Computed values

Q: What does r²SCAN give for ErS on AlN(0001)?
A: The interfacial energy is 0.77 J m-2.

Task: estimate the r²SCAN result for RhPb on 4H-SiC(0001).
Answer: interfacial energy 0.88 J m-2

Q: What does r²SCAN give for In on top of SiGe(110)?
A: The interfacial energy is 0.48 J m-2.

Q: What does r²SCAN give for Ba on top of 4H-SiC(000-1)?
A: The interfacial energy is 1.49 J m-2.

Q: What does r²SCAN give for VNi3 on top of AlP(110)?
A: The interfacial energy is 0.81 J m-2.

Task: estimate the r²SCAN result for Pt3Te4 on top of 4H-SiC(0001).
Answer: interfacial energy 0.78 J m-2

Task: estimate the r²SCAN result for VSi2 on top of BAs(001).
Answer: interfacial energy 1.58 J m-2

Task: estimate the r²SCAN result for Mg2La on top of Cd2SeTe(001).
Answer: interfacial energy -2.10 J m-2

Task: estimate the r²SCAN result for ScSi on GaSb(110).
Answer: interfacial energy 0.47 J m-2

Task: estimate the r²SCAN result for Pt5Ga3 on top of Si(110).
Answer: interfacial energy -0.83 J m-2

Q: What does r²SCAN give for HfSi on top of Si(110), with segregated In?
A: The interfacial energy is 1.52 J m-2.

Q: What does r²SCAN give for Zr2Cu on top of β-Ga2O3(010)?
A: The interfacial energy is -2.96 J m-2.

Task: estimate the r²SCAN result for Pt3Sn on Si(110).
Answer: interfacial energy -1.11 J m-2

Task: estimate the r²SCAN result for CaAg on top of Si(110).
Answer: interfacial energy 0.23 J m-2

Q: What does r²SCAN give for Rh2Si on top of AlSb(110)?
A: The interfacial energy is 0.51 J m-2.

Q: What does r²SCAN give for Zr5Si3 on AlGaSb2(110)?
A: The interfacial energy is 0.87 J m-2.

Task: estimate the r²SCAN result for ScSi on top of AlN(000-1).
Answer: interfacial energy 1.92 J m-2

Q: What does r²SCAN give for V on top of GaAs(110)?
A: The interfacial energy is 0.25 J m-2.

Task: estimate the r²SCAN result for Mg2Cu on top of GaAs(110).
Answer: interfacial energy 0.34 J m-2

Q: What does r²SCAN give for WSi2 on top of Si(111), with segregated Sr?
A: The interfacial energy is 1.53 J m-2.

Task: estimate the r²SCAN result for Zr on top of AlGaN2(0001).
Answer: interfacial energy -2.70 J m-2

Task: estimate the r²SCAN result for Cu2As on top of SiGe(100).
Answer: interfacial energy 0.09 J m-2

Q: What does r²SCAN give for WSi2 on top of InAlAs2(110)?
A: The interfacial energy is 1.79 J m-2.

Q: What does r²SCAN give for ScSi on Si(001), with segregated Al?
A: The interfacial energy is 1.01 J m-2.